First-principles data

Task: estimate the r2SCAN+U+rVV10 result for NaNi3O6 [C2/m].
Answer: formation energy from the elements -1.01 eV per atom

Q: What does HSE06 give for ZnCaAsN3 [No. 9]?
A: The formation energy from the elements is -0.33 eV per atom.

Q: What does r2SCAN+rVV10 give for an Al7BN8(0 2 3) slab [No. 8]?
A: The surface formation energy is 2.42 J m-2.

Q: What does derived from HSE06, and from the study of a defect (r2SCAN+rVV10, against HSE06's band edges, with one trapped carrier's self-interaction removed) give for arsenic at the selenium position (As_Se) in Se2O5 [No. 14]?
A: The distance from the dopant's acceptor transition level to the nearer of the VBM and CBM is 1.50 eV.

Task: estimate the r²SCAN result for the (10-13) surface of Sc4ZrNb3Al6 [P6mm].
Answer: surface formation energy 1.94 J m-2

Task: estimate the r²SCAN result for YAM (Al2Y4O9).
Answer: crystallographic density Dx 4.51 g/cm^3, energy relative to competing phases 20 meV atom⁻¹ and cohesive energy Ec 6.98 eV per atom
Experiment gives Al2Y4O9 (P21/c) a density of 4.497 g/cm³ (ceramic, 99.5% dense, spark plasma sintered at 1800 C, Archimedes).

Q: What does r²SCAN give for spinel WNa2O4?
A: The crystallographic density Dx is 5.20 g/cm^3, the energy relative to competing phases is -78 meV atom⁻¹ and the cohesive energy Ec is 5.41 eV per atom.

Task: estimate the r²SCAN result for a RhNiTa6(2 0 1) slab [No. 200] (NSP calculation).
Answer: surface formation energy 2.93 J m-2

Q: What does r2SCAN+rVV10 give for a neutral Se vacancy in CdAlSbSe [R3m]?
A: The total magnetic moment difference (cell with one vacancy minus perfect cell) is 0.00 μB.

Task: estimate the r²SCAN result for HgMgSi2N4 [No. 82].
Answer: magnetic moment per atom 0.00 Bohr magnetons per atom

Task: estimate the r²SCAN result for AlBa2CsO4 [No. 198].
Answer: crystallographic density Dx 5.47 g/cm^3 and cohesive energy Ec 5.18 eV per atom

Q: What does r²SCAN give for a Be2Ta3Si(1 0 1) slab [No. 70]?
A: The surface formation energy is 2.92 J m-2.